Computed values

Crystal & Method & Remark & log₁₀ of the rate coefficient in cm³ molecule⁻¹ s⁻¹ at 100 °C in the high-pressure limit & log₁₀ of the rate coefficient in cm³ molecule⁻¹ s⁻¹ at 200 °C in the high-pressure limit & log₁₀ of the rate coefficient in cm³ molecule⁻¹ s⁻¹ at 300 °C in the high-pressure limit & log₁₀ of the rate coefficient in cm³ molecule⁻¹ s⁻¹ at 400 °C in the high-pressure limit \\
\hline
the gas-phase ligand exchange RhCl(PF3)2 + SiH2I2 → RhI(PF3)2 + SiH2ClI & transition-state theory with Eckart tunneling on r2SCAN-D4//ωB97X-D3(BJ) & not checked against measurements; overstated, as the saddle lies below the reactants & -9.8 & -10.4 & -11.4 & -12.1 \\